Formula, Space group, System, Method, Remark, Average Fermi velocity [×10⁵ m/s]
Cu2CaGe2, I4/mmm, r2SCAN structure, DFT-r2SCAN, -, 9.17
ThSi2-type yttrium disilicide, I41/amd, r2SCAN structure, DFT-PBEsol, -, 7.62
YPtAs, P63/mmc, r2SCAN structure, LAK, -, 5.76
yttrium tritelluride, Cmcm, "r2SCAN structure, axes a < c < b", LAK, "without dispersion, so weakly bound layers or chains may lie too far apart", 15.7